Crystal; System; Method; Remark; Bader charge of Ti (with the core hole, counting its charge) [e]
bare rutile TiO2(110); "surface Ti atom (bonded to 5 O, and to C of the adsorbate; 0.9 Å below the adsorbate-free surface's top heavy atom) beside the adsorbed product of the step AlMe3 → AlMe2* + Me*, coverage 0.87 per nm²"; r2SCAN on r2SCAN+rVV10 geometries; "the product may have lower forms; less sure, as electrons probably drifted into a level that the hole pulls down"; 1.95